DFT results

[r2SCAN+rVV10] CmSb₃S₆ (P2₁/m, monoclinic): Cm 6d orbital occupancy per atom = 1.9, Cm 5f orbital occupancy per atom = 7.1, center of gravity of occupied Cm 5f states relative to the valence band edge E_v = -2.68 eV, antimony 5s occupation number per atom = 1.9, occupied Sb 5s band center relative to the valence band maximum = -8.36 eV, antimony 5p occupation number per atom = 2.4
[r2SCAN+U] Fe₂As₂O₇·2H₂O (P2₁/c, monoclinic): arsenic 4p occupation number per atom = 1.2, occupied As 4p band center relative to the valence band maximum = -6.78 eV, oxygen 2p occupation number per atom = 5.0, occupied O 2p band center relative to the valence band maximum = -4.81 eV
[r²SCAN] La₅Sn₃Cl (P6₃/mcm, hexagonal): lanthanum 5d occupation number per atom = 2.0, La 5d-band center vs. E_F (occupied states) = -1.80 eV, lanthanum 4f occupation number per atom = 0.1, La 4f-band center vs. E_F (occupied states) = -1.26 eV, tin 5s occupation number per atom = 1.4, Sn 5s-band center vs. E_F (occupied states) = -6.85 eV
[r²SCAN] PbPa₂MoO₈ (Cmmm, orthorhombic): lead 6s occupation number per atom = 1.8, occupied Pb 6s band center relative to the valence band maximum = -6.32 eV, lead 6p occupation number per atom = 0.8, occupied Pb 6p band center relative to the valence band maximum = -5.05 eV, protactinium 6d occupation number per atom = 1.5, occupied Pa 6d band center relative to the valence band maximum = -5.07 eV
[r²SCAN] IrIn₂ (Fddd, orthorhombic): iridium 5d occupation number per atom = 8.1, Ir 5d-band center vs. E_F (occupied states) = -2.56 eV, indium 5s occupation number per atom = 1.1, In 5s-band center vs. E_F (occupied states) = -5.73 eV, indium 5p occupation number per atom = 1.9, In 5p-band center vs. E_F (occupied states) = -3.79 eV
[r²SCAN] La11Pt4Ga9 (Cmmm): gallium 4s occupation number per atom = 1.2, Ga 4s-band center vs. E_F (occupied states) = -5.97 eV, gallium 4p occupation number per atom = 2.0, Ga 4p-band center vs. E_F (occupied states) = -1.69 eV
[r²SCAN] CsVO₂(SO₄) (Pbcm, orthorhombic): oxygen 2p occupation number per atom = 4.8, occupied O 2p band center relative to the valence band maximum = -2.53 eV
[r²SCAN] GaSnTaO₆ (P3̄1c, trigonal): gallium 4s occupation number per atom = 0.5, occupied Ga 4s band center relative to the valence band maximum = -5.85 eV, gallium 4p occupation number per atom = 0.7, occupied Ga 4p band center relative to the valence band maximum = -3.73 eV, tin 5s occupation number per atom = 0.6, occupied Sn 5s band center relative to the valence band maximum = -6.65 eV
[r²SCAN] HfTi₅N₄ (C2/m, monoclinic): hafnium 5d occupation number per atom = 2.4, Hf 5d-band center vs. E_F (occupied states) = -4.65 eV, titanium 3d occupation number per atom = 2.7, Ti 3d-band center vs. E_F (occupied states) = -2.40 eV, nitrogen 2p occupation number per atom = 4.1, N 2p-band center vs. E_F (occupied states) = -5.51 eV
[r2SCAN+rVV10] Tl4PbSe3 (P4/ncc): selenium 4p occupation number per atom = 4.5, occupied Se 4p band center relative to the valence band maximum = -2.38 eV
[r²SCAN] Ba₃Au₄Ga₄ (Immm, orthorhombic): barium 5p occupation number per atom = 6.0, Ba 5p-band center vs. E_F (occupied states) = -13.71 eV, gold 5d occupation number per atom = 9.7, Au 5d-band center vs. E_F (occupied states) = -4.84 eV, gallium 4s occupation number per atom = 1.5, Ga 4s-band center vs. E_F (occupied states) = -5.99 eV
[r²SCAN] Sc₃RhPdPtGa₃ (P6̄, hexagonal): scandium 3d occupation number per atom = 1.8, Sc 3d-band center vs. E_F (occupied states) = -2.36 eV, rhodium 4d occupation number per atom = 8.4, Rh 4d-band center vs. E_F (occupied states) = -2.67 eV, palladium 4d occupation number per atom = 9.3, Pd 4d-band center vs. E_F (occupied states) = -3.66 eV
[r²SCAN] ZrPd3Au2 (Cmmm): zirconium 4d occupation number per atom = 2.8, Zr 4d-band center vs. E_F (occupied states) = -3.41 eV, palladium 4d occupation number per atom = 9.3, Pd 4d-band center vs. E_F (occupied states) = -3.06 eV, gold 5d occupation number per atom = 9.6, Au 5d-band center vs. E_F (occupied states) = -4.72 eV
[r²SCAN] TiNi₅Ge (P4/mmm, tetragonal): germanium 4p occupation number per atom = 3.3, Ge 4p-band center vs. E_F (occupied states) = -4.52 eV
[r2SCAN+rVV10] Li₂SrHfCl₈ (P1̄, triclinic): hafnium 5d occupation number per atom = 2.4, chlorine 3p occupation number per atom = 5.6, occupied Cl 3p band center relative to the valence band maximum = -1.49 eV
[r²SCAN] La₃Rh₂Ga₃ (P6̄2m, hexagonal): lanthanum 5d occupation number per atom = 2.0, La 5d-band center vs. E_F (occupied states) = -2.22 eV, lanthanum 4f occupation number per atom = 0.2, La 4f-band center vs. E_F (occupied states) = -1.49 eV, rhodium 4d occupation number per atom = 8.4, Rh 4d-band center vs. E_F (occupied states) = -2.40 eV
[r²SCAN] Ca₂LaGe₄ (Immm, orthorhombic): lanthanum 5d occupation number per atom = 2.2, La 5d-band center vs. E_F (occupied states) = -2.29 eV, lanthanum 4f occupation number per atom = 0.2, La 4f-band center vs. E_F (occupied states) = -1.28 eV, germanium 4s occupation number per atom = 1.5, Ge 4s-band center vs. E_F (occupied states) = -8.80 eV
[r2SCAN+rVV10] LaPuNI₂Br (C2/m, monoclinic): lanthanum 5d occupation number per atom = 1.4, occupied La 5d band center relative to the valence band maximum = -3.17 eV, lanthanum 4f occupation number per atom = 0.2, occupied La 4f band center relative to the valence band maximum = -2.40 eV, plutonium 6d occupation number per atom = 1.6, occupied Pu 6d band center relative to the valence band maximum = -3.34 eV
[r2SCAN+U] FePO4 (P6422): iron 3d occupation number per atom = 5.7, occupied Fe 3d band center relative to the valence band maximum = -5.28 eV, phosphorus 3p occupation number per atom = 1.0, occupied P 3p band center relative to the valence band maximum = -5.04 eV, oxygen 2p occupation number per atom = 5.1, occupied O 2p band center relative to the valence band maximum = -2.79 eV
[r²SCAN] Li₇NbO₆ (R3, rhombohedral): niobium 4d occupation number per atom = 2.6, occupied Nb 4d band center relative to the valence band maximum = -3.24 eV, oxygen 2p occupation number per atom = 5.2, occupied O 2p band center relative to the valence band maximum = -1.59 eV
[r²SCAN] HfTiAs₂ (P3̄m1, trigonal): hafnium 5d occupation number per atom = 3.1, titanium 3d occupation number per atom = 2.9, Ti 3d-band center vs. E_F (occupied states) = -2.43 eV, arsenic 4s occupation number per atom = 1.5, As 4s-band center vs. E_F (occupied states) = -11.75 eV, arsenic 4p occupation number per atom = 3.8
[r2SCAN+rVV10] RbScSnCl₆ (P312, trigonal): chlorine 3p occupation number per atom = 5.5, occupied Cl 3p band center relative to the valence band maximum = -2.51 eV
[r²SCAN] Cs3RbCd2Pb2 (Pm): lead 6s occupation number per atom = 1.8, occupied Pb 6s band center relative to the valence band maximum = -7.86 eV, lead 6p occupation number per atom = 3.9, occupied Pb 6p band center relative to the valence band maximum = -0.88 eV
[r2SCAN+U+rVV10] KBaMnBr5 (C2/c): potassium 3p occupation number per atom = 6.0, occupied K 3p band center relative to the valence band maximum = -12.13 eV, barium 5p occupation number per atom = 6.0, occupied Ba 5p band center relative to the valence band maximum = -11.18 eV, manganese 3d occupation number per atom = 5.2, occupied Mn 3d band center relative to the valence band maximum = -2.75 eV